Q: What does HSE give for polar orthorhombic (Pca21) ZrO2 with Y on 12.5% of the cation sites and compensating vacancies on 3.12% of the O sites (stress-free, one quasi-random Zr28Y4O62 cell) (remark: not checked against measurements; a more distorted form of the stress-free polar phase is lower)?
A: The Hill bulk modulus is 201 GPa and the Hill shear modulus is 91 GPa.

Task: estimate the r²SCAN result for manganese-doped Hf0.5Zr0.5O2 in the polar Pca2_1 phase, Mn on 9.38% of cation sites with compensating V_O on 4.69% of O sites (cell and ions relaxed to zero stress, single Zr15Hf14Mn3O61 SQS cell) (remark: not checked against measurements).
Answer: Hill bulk modulus 192 GPa and Hill shear modulus 85 GPa